DFT results

tetragonal perovskite strontium zirconate by LDA -> m_e* 0.69 mₑ